{"formula": "Cu (copper)", "sg": "Fm-3m", "case": "pair of substitutional zirconium (replacing copper) and interstitial nitrogen atoms, 108-site supercell, pair separation 1.99 Å, 4 common host neighbors, N coordinated by 5 Cu", "xc": "DFT-r2SCAN", "shortest N-Cu interatomic distance [Å]": 1.90}